Calculations on In3AlP4 (Amm2) with PET-MAD-S 1.6 (machine-learned potential) yield a mean atomic volume of 24 A^3/atom. With PBE, we obtain for zinc-blende FeN (F-43m, cubic) ((001) biaxial strain, ε = -2.4%) (remark: without LO-TO splitting) a maximum zone-center phonon frequency (no LO-TO splitting) of 638 1/cm. Calculations on BaTiInSi2 (Cmmm, orthorhombic) with PBE yield a computed band gap of 0.0 eV. With LDA, we obtain for Mg3Zn5O8 (Cm, monoclinic) ((100) biaxial strain, ε = -0.75%) an orientationally averaged effective hole mass (harmonic average) of 0.678 mₑ. Calculations on TiNbWN3 (Pm, monoclinic) with MACE-MPA-0 (machine-learned potential) (remark: without LO-TO splitting) yield a maximum zone-center phonon frequency (no LO-TO splitting) of 528 1/cm. With PBE, we obtain for Hf2TiVO8 (P2/m) (remark: doubtful: the gap is so narrow that the bands may be crossed or inverted) a computed band gap of 0.0 eV. Calculations on hcp Al (P63/mmc) (started as hcp) with LDA (VWN) (remark: doubtful) yield an average electron speed at the Fermi level of 14.82 10⁵ m/s. Calculations on In4P3As (Cm, monoclinic) with SCAN (remark: doubtful: it includes the strain energy of another functional's geometry) yield an enthalpy of formation of -0.3 eV atom⁻¹. Calculations on FeVAs2 (Pmn21, orthorhombic) with MACE-MPA-0 (machine-learned potential) yield an arithmetic mean of the Voigt and Reuss shear moduli of 73.92 GPa, a modulus of elasticity (Hill average) of 183.2 GPa, a Poisson's ratio from the Hill-averaged bulk and shear moduli of 0.239, a v_L (polycrystal) of 5.427 km/s, a polycrystalline transverse sound velocity of 3.177 km/s and a Debye temperature Θ_D from the average sound velocity of 429.6 K. Calculations on BaCu2PBr (I4mm) with PBE yield a unit cell dimension a of 4.146 Å, a c lattice constant of 14.45 Å, a density of 5.017 g/cm³ and an avg. NN distance r_NN of 2.705 Å. With PBEsol, we obtain for ScSbO4 (P-4m2, tetragonal) (remark: without LO-TO splitting) a maximum zone-center phonon frequency (no LO-TO splitting) of 667 1/cm. With BLYP, we obtain for BaCd2PAs (P4mm, tetragonal) (remark: doubtful: it includes the strain energy of another functional's geometry) an enthalpy of formation of -0.6 eV atom⁻¹. With PBE, we obtain for InGa5NAs5 (P3m1, trigonal) a mean atomic volume of 23 A^3/atom. Calculations on CaLa2ZrO6 (P21/c, monoclinic) with HSE06@PBE yield a computed band gap of 5.2 eV. With PET-OMat-S (machine-learned potential), we obtain for Ce2Co2AlAs (P4mm, tetragonal) an arithmetic mean of the Voigt and Reuss shear moduli of 18.62 GPa, a modulus of elasticity (Hill average) of 50.43 GPa, an elastic modulus C11 of 103.4 GPa, an elastic modulus C12 of 39.81 GPa, an elastic modulus C13 of 35.45 GPa and an elastic modulus C33 of 92.08 GPa. With mBJ, we obtain for Ba2ZrSnO6 (P4/mmm, tetragonal) ((001) biaxial strain, ε = +2.4%) (remark: doubtful) an orientationally averaged effective hole mass (harmonic average) of 1.797 mₑ. Calculations on ScCu2GaO4 (P-3m1, trigonal) ((0001) biaxial strain, ε = -1.5%) with PBE yield a unit cell dimension a of 3.087 Å, a c lattice constant of 11.58 Å, a density of 5.313 g/cm³, an avg. NN distance r_NN of 1.905 Å, a d_min(Ga–first shell) of 2.041 Å and a distance from Ga to its farthest first-shell neighbor of 2.041 Å. Calculations on Rh2O3(II)-type In2O3 with SCAN (remark: doubtful) yield an orientationally averaged effective hole mass (harmonic average) of 2.056 mₑ. Calculations on HfCd2 (Fd-3m, cubic) with vdW-DF-C09 yield a mean density of states in a window of roughly ±0.2 eV centred on E_F of 1.250 states/eV per atom, an arithmetic mean of the Voigt and Reuss shear moduli of 53.87 GPa, a modulus of elasticity (Hill average) of 139.1 GPa, an elastic modulus C11 of 178.7 GPa, an elastic modulus C12 of 77.45 GPa and an elastic modulus C44 of 56.14 GPa. Calculations on CoNiSi4 (P4/mmm, tetragonal) ((001) biaxial strain, ε = -4.5%) with GFN1-xTB (tight binding) yield an E(ε) − E(0) of 11.69 meV atom⁻¹ and an average in-plane stress (tensile positive) of -2.059 GPa. With PBE, we obtain for double perovskite Ba2MgWO6 (uniaxially strained by -1.5% along [001]) an E(ε) − E(0) of 1.565 meV atom⁻¹ and a uniaxial normal stress (compression negative) of -2.344 GPa. With rev-vdW-DF2, we obtain for GeBiSbTe4 (R3m, rhombohedral) (uniaxial strain ∥ [1-100]: +2.4%, transverse dimensions constant) an E(ε) − E(0) of 3.944 meV atom⁻¹ and a uniaxial normal stress (compression negative) of 1.656 GPa. With WC, we obtain for LuAg (Pm-3m, cubic) a mean density of states in a window of roughly ±0.2 eV centred on E_F of 0.525 states/eV per atom, an average electron speed at the Fermi level of 6.346 10⁵ m/s, an arithmetic mean of the Voigt and Reuss shear moduli of 38.58 GPa, a modulus of elasticity (Hill average) of 101.9 GPa, an elastic modulus C11 of 128.2 GPa and an elastic modulus C12 of 77.48 GPa. Calculations on KBiSn2O6 (Fm-3m, cubic) with MACE-MPA-0 (machine-learned potential) yield an enthalpy of formation of -1.5 eV atom⁻¹.